Computed values

1. NiAs-type PtSn [P63/mmc, no. 194], Co-on-Sn substitution, 1 of 16 replaced: GGA-PBEsol density of states within about 0.4 eV of the Fermi level 0.463 states/eV per atom, spin polarisation near the Fermi level -20.83 %, net spin moment of the cell 2.141 μB, largest spin moment on one atom 2.023 μB
2. Si8CGe7 [Pm, no. 6], Sn-on-Si substitution (site 3 of 8), 1 of 16 replaced: LDA density of states within about 0.4 eV of the Fermi level 0.092 states/eV per atom
3. Pd3Ag [Cmmm], neutral N interstitial, 32-atom cell: r²SCAN density of states within about 0.4 eV of the Fermi level 0.879 states/eV per atom
4. CeTeCl [P4/nmm, no. 129]: GGA-PBEsol density of states within about 0.4 eV of the Fermi level 2.461 states/eV per atom, spin polarisation near the Fermi level 88.56 %, largest spin moment on one atom 0.949 μB